crystal  case  method  remark  result
amorphous-phase InGaZnO4  O atom (bonded to 1 In, 1 Ga and 1 Zn; to 1 In, 1 Ga and 2 Zn without the defect; 2.72 Å from the defect) at an O vacancy (charge 0; the missing O was bonded to 1 In, 1 Ga and 1 Zn; nearest metals In at 1.4 Å, Ga at 1.6 Å, Zn at 2.3 Å, Zn at 2.8 Å and Zn at 3.0 Å)  r2SCAN  such values missed their lab check; a learned potential made the glass  ¹⁷O C_Q 1.97 MHz; EFG asymmetry parameter η 0.18
a-InZnO (In:Zn = 1:3)  O atom (bonded to 1 In and 3 Zn; to 1 In and 4 Zn without the defect; 2.48 Å from the defect) at an O vacancy holding one H (charge +1; as H on metal; the missing O was bonded to 2 In and 2 Zn; nearest metals Zn at 1.8 Å, In at 2.2 Å, In at 2.4 Å, Zn at 2.6 Å and Zn at 3.0 Å)  HSE06 on r2SCAN geometries  such values missed their lab check; a learned potential made the glass; the sign means little, as η is near 1  ¹⁷O C_Q -1.30 MHz